First-principles data

4H-SiC(000-1), with one H on each top C atom, etch step (*Si)3CH + NF2(g) → (*Si)3C• + NHF2(g) (NF2• taking H), 0.98 nm² cell
functional: HSE06-D3(BJ)//r2SCAN+rVV10 with a ωB97M-V cluster correction
remark: not checked against measurements; on the hexagonally stacked one of this polytype's two terraces
reaction energy (from the separated reactants to the separated products): 1.12 eV

second transition state in the aqueous cleavage of the Si-C bond of SiF3-CH2Si(OH)3 (a cluster model of SiC or SiCO) by OH⁻, 3 further explicit waters, etchant at 1 mol/L, associative path; at this point: Si-C breaks and H transfer
functional: B3LYP-D4/C-PCM
Si-C distance (bond to the leaving group): 2.160 Å
magnitude of the imaginary frequency: 1442 cm-1

low quartz (SiO2), F-vacancy pair (F_O–V_O), spin-polarized, total moment 1 μB at charge state 0 and 0 μB at charge state -1, not the lowest-energy structure but a metastable one at charge state 0
functional: r2SCAN
remark: it has rearranged away from the named sites; such values missed their lab check
relaxation energy (charge 0, from the geometry of charge -1): 2.26 eV
relaxation energy (charge -1, from the geometry of charge 0): 3.24 eV

gaseous MeNHNH2, name: methylhydrazine
functional: binary-encounter-Bethe (BEB) theory on G0W0 levels//ωB97X-D3(BJ)
remark: not checked against measurements
electron energy at the peak of the ionization cross section: 78 eV

In2O3 with an amorphous structure, In atom (bonded to 6 O; 3.50 Å from the defect) at an O vacancy (charge 0; the missing O was bonded to 3 In; nearest metals In at 1.8 Å, In at 2.0 Å, In at 2.6 Å, In at 3.5 Å and In at 3.8 Å)
functional: LAK on r2SCAN geometries
remark: such values missed their lab check, which had only other elements; a learned potential made the glass; the structure isn't a minimum in HSE06
quadrupole coupling C_Q of ¹¹⁵In: -189 MHz

the reaction CH2C* → CH2* + C* on Ir(100)
functional: harmonic transition-state theory on RPBE//rev-vdW-DF2
log10 of the forward rate constant in s⁻¹ (200 °C): -1.5
log10 of the forward rate constant in s⁻¹ (300 °C): 1.1
log10 of the forward rate constant in s⁻¹ (400 °C): 2.9
log10 of the backward rate constant in s⁻¹ (300 °C, per site at unit coverages): -0.1

RuCl2(CO)3 adsorbed on aluminum-terminated RuAl(100) after deposition of 14.9 at./nm² of aluminum, simulation cell of 1.07 nm² in the surface plane
functional: rev-vdW-DF2
remark: it may split as it lands; the layer is metastable
longest Ru-Cl bond length within the adsorbate: 2.72 Å

interstitial P in amorphous Ta50C25N25, initially placed in the largest voids and relaxed, averaged over sites
functional: PBEsol on r2SCAN geometries
remark: not checked against measurements; a learned potential made the glass; the glass settled further at some sites
solution energy (against bulk P): 0.09 eV

Ge(100)-(2×1) with Cl-saturated dimers (1 Cl on each dimer Ge), one impact of a neutral 25 eV Ar atom, 0° incidence, line of flight 0.90 Å from Cl located 2.0 Å above the top and 0.65 Å from Ge located at the top, surface temperature 0 K, depths relative to the host's highest atom, below positive
functional: r2SCAN molecular dynamics
remark: one trajectory, not a mean
distance from the projectile to its nearest atom (at 1.2 fs): 3.68 Å
distance from the projectile to its nearest atom (at 7.1 fs): 3.06 Å
distance from the projectile to its nearest atom (at 13 fs): 2.45 Å
distance from the projectile to its nearest atom (at 19.3 fs): 1.92 Å
distance from the projectile to its nearest atom (at 25.1 fs): 1.71 Å
distance from the projectile to its nearest atom (at 26.9 fs): 1.74 Å

reaction AlH3(N(CH3)3)* → AlH3* + N(CH3)3* on Al/Rh-terminated RhAl(110) precovered with 5.9 Cl per nm², simulation cell of 1.01 nm² in the surface plane
functional: r2SCAN+rVV10//rev-vdW-DF2
remark: the same calculation in rev-vdW-DF2 missed its lab check on clean surfaces' barriers; the layer rearranges into a higher form than its reference, and a lower one may exist; the barrier may be too high, as the path starts above the reactants' lowest state; only an estimate, as no saddle converged
activation barrier from the adsorbed reactant: 1.22 eV

monoclinic HfO2, substitutional Mo impurity at the Hf site (Mo_Hf), atoms exchanged with reservoirs of the pure elements
functional: HSE06
remark: a hybrid suits this metal reservoir poorly; not checked against measurements
formation energy with Fermi level at valence band top (charge -4): 26.79 eV

SiH3* on N(CH3)2-precovered Mo(321), 3.6 N(CH3)2 nm⁻², simulation cell of 1.11 nm² in the surface plane
functional: rev-vdW-DF2
remark: an adsorbed state may be short-lived
net Bader charge on the adsorbate: -0.71 e
work function change on adsorption: 0.08 eV
highest harmonic wavenumber of the adsorbate: 2024 cm-1

the reaction CHCHCHCHCHC* → CHCCHCHCHC* + H* on Pt(111)
functional: r2SCAN+rVV10//rev-vdW-DF2
remark: the same calculation in rev-vdW-DF2 missed its lab check
activation barrier from the adsorbed reactant: 1.10 eV

NH3-assisted hydrolysis of the Si–N bond in the silicon nitride cluster model Si(NH2)(OH)2-NH2 in aqueous solution, 3 extra explicit H2O, [etchant] = 1 M, associative pathway
functional: PBE0-D3(BJ)/SMD//B3LYP-D4
remark: this method missed its lab check
Gibbs energy of the reactant complex relative to the separated reactants (25 °C): 11.6 kJ/mol
Gibbs energy of the first transition state relative to the separated reactants (Si-O forms and H transfer, 25 °C): 49.6 kJ/mol
Gibbs energy of the first intermediate relative to the separated reactants (adduct, 25 °C): 15.9 kJ/mol
Gibbs energy of the second intermediate relative to the separated reactants (adduct, 25 °C): -2.3 kJ/mol
Gibbs energy of the third transition state relative to the separated reactants (Si-N breaks, 25 °C): 9.5 kJ/mol
Gibbs energy of the product complex relative to the separated reactants (25 °C): -45.4 kJ/mol

Si(111), with one OH on each top Si atom, reaction O-H* + InMe3 → O-InMe2* + CH4 (first ligand exchange), periodic cell with a 1.15 nm² cross section
functional: rev-vdW-DF2//r2SCAN+rVV10
remark: not checked against measurements
adsorption energy before reaction (negative if bound): -0.73 eV
reaction energy (from the separated reactants to the separated products): -1.48 eV
reaction energy (from the separated reactants to the adsorbed products, before desorption): -1.66 eV
desorption energy of the gaseous product: 0.18 eV

β-Si3N4(0001) surface terminated with 6.0 F and 6.0 NH per nm², ligand transfer F* + Hhfac → hfac* + HF, which hands hfac to a top Si atom (originally bonded to 3 N and 1 F), lateral cell area of 1.50 nm²
functional: transition-state theory on ωB97M-V//r2SCAN+rVV10
remark: r2SCAN+rVV10 missed its lab check on barriers
log10 of the rate constant of crossing the barrier in s⁻¹ (from the adsorbed state, 150 °C): -13.3
log10 of the rate constant of crossing the barrier in s⁻¹ (from the adsorbed state, 250 °C): -8.3
log10 of the rate constant of crossing the barrier in s⁻¹ (from the adsorbed state, 350 °C): -5.0

cubic Y2O3 [Ia-3], Si-vacancy pair (Si_Y–V_Y), q = -1, S = 1/2, 6-fold and 6-fold coordinated Y sites with mean O–Y distances of 2.28 and 2.28 Å, approximate C1 symmetry
functional: HSE06
remark: this charge is never the stable one
net spin on all the O atoms: 1.02 electrons
net spin on all the Si atoms: 0.00 electrons
net spin on all the Y atoms: -0.02 electrons

bare GaN(10-10), band of the rock of CH3 bonded to Si (mixed with the antisymmetric Si-C stretch of CH3 bonded to Si; the 2nd highest in wavenumber of 3 such; one mode per cell) at the reacting site after the step SiMe3(NMe2) → SiMe3* + NMe2*, lateral cell size 1.0 nm²
functional: PBEsol
remark: not checked against measurements; the product may have lower forms
infrared intensity (per cell, field normal to the surface): 0.0 km/mol

Hf(N(CH3)2)3Cp adsorbed on Si-terminated HfSi(210) (axes b < c < a)
functional: optB88-vdW//rev-vdW-DF2
remark: the same calculation in rev-vdW-DF2 missed its lab check on binding energies
harmonic free energy of adsorption at 10 Pa (200 °C): -0.09 eV
harmonic free energy of adsorption at 10 Pa (300 °C): 0.25 eV
harmonic free energy of adsorption at 10 Pa (400 °C): 0.59 eV

Al4Sb3As [P-43m], Nb on Al's site, an ordered alloy
functional: HSE06
highest stable charge: 1 e

monoclinic ZrO2 [P2_1/c], substitutional Mo impurity at the Zr site (Mo_Zr), charge +1, spin 1/2, about C1 symmetry, nucleus: Zr with 7 O at 2.05 to 2.27 Å, 3.43 Å from the atom with the most spin
functional: DD-PBE0 on HSE06 geometries
remark: hardly checked against measurements for such a metal; the isotropic part lacks core polarization
axial ⁹¹Zr hyperfine coupling b (A∥ = a + 2b): -1.35 MHz

a-In–Ga–Zn–O with cation ratio In:Ga:Zn = 1:1:2, O atom (bonded to 2 In, 1 Ga and 1 Zn; 2.71 Å from the defect) at an O vacancy with one H 3.4 Å away (charge -1; as H on metal; the missing O was bonded to 1 Ga and 3 Zn; the metals nearest to the vacant site are Zn at 1.5 Å, Ga at 1.6 Å, Zn at 2.8 Å, Zn at 3.3 Å and Zn at 3.4 Å)
functional: r2SCAN
remark: not checked against measurements; a learned potential made the glass; metals trap two of the electrons, and in HSE06 such forms are almost never as stable as charge +1; without the cell's charged background, about 0.2 eV higher per unit of positive charge; with the core hole its sign may differ
initial-state O 1s binding-energy shift (relative to its element's mean in the defect-free film): 0.19 eV
initial-state O 1s binding-energy shift (relative to the same atom without the defect): 0.14 eV

wurtzite BeO [P63mc], F on O's site, net spin 0 μB at charge +1 and 1 μB at charge 0
functional: DD-r2SCAN
remark: one charge is never the lowest (negative U); from an extrapolated curve; such values missed their lab check
relaxation energy (charge 0, from the geometry of charge +1): 2.56 eV
Huang Rhys factor (charge 0, from the geometry of charge +1): 42

rutile GeO2 [P42/mnm], Co on Ge's site, charge 0, spin 1/2, about D2h symmetry, nucleus: O with 3 Ge at 1.87 to 1.94 Å, 4.3 Å from the atom with the most spin, mean of 2 alike
functional: r2SCAN on HSE06 geometries
remark: in a test radical the isotropic part was over 25% off the all-electron value
isotropic ¹⁷O hyperfine coupling a: 0.77 MHz
axial ¹⁷O hyperfine coupling b (A∥ = a + 2b): 0.45 MHz